DFT results

At the r2SCAN+rVV10 level, the etch step (*O)3SiF + HCl(g) → (*O)2SiClF + *OH (HCl breaking the Si-O back bond) on amorphous SiO2 with 1.4 × 10¹⁴ free OH groups/cm² (at the silicon atom that originally has one 1.58 Å Si-F bond and 1.62, 1.64 and 1.66 Å Si-O bonds, losing the 1.66 Å bond, 1.45 nm² per cell) (remark: one patch of a glass that a learned potential made; one site of one small amorphous model; the surface is metastable, as it has a lower form) shows a calculated initial thin-slab band gap including surface states of 5.76 eV, a calculated band gap of the thin slab at the transition state, including surface states of 5.02 eV and a calculated Eg of the thin slab with adsorbed products, surface states included of 6.03 eV. According to HSE06-D3(BJ)//r2SCAN+rVV10, the reaction SiH3CH3(g) → SiH3* + CH3* (dissociative adsorption) at the two atoms of one dimer (bare Si and bare Si) on Cl-terminated Si(001)-2×1 (except at the reaction site) (simulation cell of area 2.36 nm²) (remark: its k-points omit Γ, so the gap may be too wide) has a calculated band gap of the thin slab before the reaction step (surface states included) of 1.56 eV, a vacuum-referenced highest occupied level of the unreacted slab of -6.31 eV, a slab LUMO energy relative to vacuum before the reaction step of -4.75 eV, a calculated thin-slab band gap including surface states at the transition state of 1.73 eV and a calculated thin-slab Eg including surface states in the adsorbed-product state of 2.29 eV.